DFT results

Cu<sub>2</sub>AuSn (space group #225); PET-OMat-S (machine-learned potential); average volume per atom: 16.2 Å3/atom
NaBiSSe (space group #109), biaxially strained by -1% in the (110) plane; DFT-PBE; average volume per atom: 25.2 Å3/atom